Computed values

According to LDA, Ni₂Cu₂PdSc [Imm2] (remark: doubtful: it includes the strain energy of another functional's geometry) has a mixing enthalpy with respect to F-43m ScPdNi₄ and F-43m ScPdCu₄ of -9.261 meV atom⁻¹.